- reaction HCHO* → HCO* + H* on Rh(111) precovered with 1.3 hfac per nm², 1.57 nm² cell, hfac: hexafluoroacetylacetonate: optB88-vdW//rev-vdW-DF2 (remark: not checked against measurements) reaction energy with each species adsorbed separately -0.38 eV
- the reaction Co(EtCp)2* + H* → Co(EtCp)* + EtCpH* on Co(0001), EtCpH: 1-ethylcyclopentadiene: rev-vdW-DF2 (remark: this method puts whole depositions too far uphill) reaction energy with each species adsorbed separately -0.71 eV